- LuTlTe2 (space group R-3m): GGA-PBEsol elastic constant C33 62.61 GPa, elastic constant C44 31.91 GPa, Poisson's ratio (Hill average) 0.245, longitudinal speed of sound in a polycrystal 2.861 km/s, transverse speed of sound in a polycrystal 1.662 km/s, elastic Debye temperature 172.9 K
- CsLiMnTe2 (space group I-4m2): HSEsol (remark: not the ground state) elastic constant C33 30.51 GPa, elastic constant C44 12.28 GPa, largest spin moment on one atom 4.617 μB, Poisson's ratio (Hill average) 0.239, longitudinal speed of sound in a polycrystal 2.878 km/s, transverse speed of sound in a polycrystal 1.685 km/s
- HfZrAsP (space group P-6m2): GGA-PBEsol elastic constant C33 246.8 GPa, elastic constant C44 134.5 GPa, Poisson's ratio (Hill average) 0.259, longitudinal speed of sound in a polycrystal 5.482 km/s, transverse speed of sound in a polycrystal 3.129 km/s, elastic Debye temperature 391.0 K
- Zr2PdNi3In2 (space group P-4m2): GGA-PBEsol elastic constant C33 202.3 GPa, elastic constant C44 69.41 GPa, Poisson's ratio (Hill average) 0.352, longitudinal speed of sound in a polycrystal 4.962 km/s, transverse speed of sound in a polycrystal 2.370 km/s, elastic Debye temperature 316.6 K
- Sr2PdAgP2 (space group P-6m2): GGA-PBEsol elastic constant C33 96.49 GPa, elastic constant C44 33.96 GPa, Drude plasma energy (mean over directions) 3.684 eV, Drude plasma energy (in the basal plane) 4.510 eV, Drude plasma energy (along c) 0.209 eV, resistivity times mean free path, ρλ (mean over directions) 27.61 10⁻¹⁶ Ω m²
- LaZrCo2 (space group P4/mmm): HSE elastic constant C33 215.1 GPa, elastic constant C44 19.61 GPa, Poisson's ratio (Hill average) 0.344
- Rh2Al2Sn (space group P-3m1): HSE elastic constant C33 263.8 GPa, elastic constant C44 53.54 GPa, Poisson's ratio (Hill average) 0.319, longitudinal speed of sound in a polycrystal 5.728 km/s, transverse speed of sound in a polycrystal 2.955 km/s, elastic Debye temperature 386.2 K
- Y3Ag2Al (space group P-3m1): GGA-PBEsol elastic constant C33 129.0 GPa, elastic constant C44 27.96 GPa, Drude plasma energy (mean over directions) 2.614 eV, Drude plasma energy (in the basal plane) 2.820 eV, Drude plasma energy (along c) 2.146 eV, resistivity times mean free path, ρλ (mean over directions) 26.30 10⁻¹⁶ Ω m²
- TiW6 (space group R-3m): GGA-PBEsol elastic constant C33 441.3 GPa, elastic constant C44 136.0 GPa, Poisson's ratio (Hill average) 0.308, longitudinal speed of sound in a polycrystal 5.135 km/s, transverse speed of sound in a polycrystal 2.707 km/s, elastic Debye temperature 360.7 K
- Zr3RuCd2 (space group P4/mmm): GGA-PBEsol elastic constant C33 127.0 GPa, elastic constant C44 46.33 GPa, Poisson's ratio (Hill average) 0.374, longitudinal speed of sound in a polycrystal 4.410 km/s, transverse speed of sound in a polycrystal 1.979 km/s, elastic Debye temperature 246.4 K
- PdPt2Sb2 (space group R-3m): GGA-PBEsol elastic constant C33 225.4 GPa, elastic constant C44 51.77 GPa, Poisson's ratio (Hill average) 0.387, longitudinal speed of sound in a polycrystal 3.899 km/s, transverse speed of sound in a polycrystal 1.672 km/s, elastic Debye temperature 208.9 K
- NaCdPO4 (space group I-4): GGA-PBEsol elastic constant C33 58.97 GPa, elastic constant C44 17.51 GPa, Poisson's ratio (Hill average) 0.363, longitudinal speed of sound in a polycrystal 4.548 km/s, transverse speed of sound in a polycrystal 2.110 km/s, elastic Debye temperature 284.1 K
- Sc4CS3 (space group I4/mmm): GGA-PBEsol elastic constant C33 238.2 GPa, elastic constant C44 61.79 GPa, Poisson's ratio (Hill average) 0.217, longitudinal speed of sound in a polycrystal 7.724 km/s, transverse speed of sound in a polycrystal 4.645 km/s, elastic Debye temperature 606.6 K
- Fr2MoOBr5 (space group I4mm): GGA-PBEsol elastic constant C33 16.79 GPa, elastic constant C44 6.93 GPa, largest spin moment on one atom 0.434 μB, Poisson's ratio (Hill average) 0.271, longitudinal speed of sound in a polycrystal 1.838 km/s, transverse speed of sound in a polycrystal 1.031 km/s
- Al4NPAs2 (space group P-42m): DFT-LDA elastic constant C33 144.5 GPa, elastic constant C44 66.93 GPa, Poisson's ratio (Hill average) 0.268, Vickers hardness (empirical estimate) 7.978 GPa, longitudinal speed of sound in a polycrystal 6.903 km/s, transverse speed of sound in a polycrystal 3.884 km/s
- Mo3SnS6Se2 (space group P3m1): rVV10 elastic constant C33 54.52 GPa, elastic constant C44 2.76 GPa, Poisson's ratio (Hill average) 0.327
- Rb3AuC4N4 (space group R3c): HSE (remark: doubtful: the cell isn't fully relaxed) elastic constant C33 25.78 GPa, elastic constant C44 4.47 GPa, Poisson's ratio (Hill average) 0.351, longitudinal speed of sound in a polycrystal 2.459 km/s, transverse speed of sound in a polycrystal 1.180 km/s, elastic Debye temperature 138.1 K
- LiCdP (space group R-3m): GGA-PBEsol elastic constant C33 88.65 GPa, elastic constant C44 28.23 GPa, Poisson's ratio (Hill average) 0.238, longitudinal speed of sound in a polycrystal 4.713 km/s, transverse speed of sound in a polycrystal 2.764 km/s, elastic Debye temperature 344.1 K
- ordered FeSn0.5Ge0.5 (space group P4/mmm): DFT-LDA elastic constant C33 322.4 GPa, elastic constant C44 39.31 GPa, Poisson's ratio (Hill average) 0.365, longitudinal speed of sound in a polycrystal 5.287 km/s, transverse speed of sound in a polycrystal 2.440 km/s, elastic Debye temperature 349.3 K
- MoRu3Al2 (space group P4/mmm): SG4 elastic constant C33 356.0 GPa, elastic constant C44 138.6 GPa, Poisson's ratio (Hill average) 0.302, longitudinal speed of sound in a polycrystal 6.535 km/s, transverse speed of sound in a polycrystal 3.480 km/s, elastic Debye temperature 484.9 K
- Ta3Nb2Au (space group P4/mmm): GGA-PBEsol elastic constant C33 280.1 GPa, elastic constant C44 54.68 GPa, Drude plasma energy (mean over directions) 5.250 eV, Drude plasma energy (in the basal plane) 5.812 eV, Drude plasma energy (along c) 3.889 eV, resistivity times mean free path, ρλ (mean over directions) 8.864 10⁻¹⁶ Ω m²
- SrZn3Al (space group I4mm): GGA-PBEsol elastic constant C33 82.80 GPa, elastic constant C44 31.36 GPa, Drude plasma energy (mean over directions) 5.997 eV, Drude plasma energy (in the basal plane) 5.920 eV, Drude plasma energy (along c) 6.148 eV, resistivity times mean free path, ρλ (mean over directions) 10.98 10⁻¹⁶ Ω m²
- CsKPbF6 (space group P312): GGA-PBEsol elastic constant C33 14.10 GPa, elastic constant C44 7.57 GPa, Poisson's ratio (Hill average) 0.322, longitudinal speed of sound in a polycrystal 2.488 km/s, transverse speed of sound in a polycrystal 1.276 km/s, elastic Debye temperature 148.3 K
- Ti3AuZn2 (space group P4mm): r²SCAN elastic constant C33 143.3 GPa, elastic constant C44 96.71 GPa, Poisson's ratio (Hill average) 0.342